Q: What does LAK on r2SCAN geometries give for an In atom (bonded to 6 O at 2.08 to 2.39 Å) in In-Ga-Zn oxide (amorphous, 4:1:1 metal atomic ratio) (defect-free, quenched sample 5) (remark: such values missed their lab check, which had only other elements; a learned potential made the glass)?
A: The ¹¹⁵In quadrupolar coupling constant C_Q is 183 MHz.